DFT results

With DFT-r2SCAN, we obtain for MgZn2S3 (Cmc21) a change of the gap with temperature near 300 K at a fixed lattice, with r2SCAN's phonons of -0.569 meV/K.
With DFT-r2SCAN, we obtain for Ca<sub>2</sub>CdN<sub>2</sub> (I4/mmm, no. 139) a change of the gap with temperature near 300 K at a fixed lattice, with r2SCAN's phonons of -0.177 meV/K.